Simulation summary

We ran r2SCAN+U on the (101) surface plane of BaMn2V2O8 (I41/acd) and found that its VBM depth below vacuum is 5.58 eV.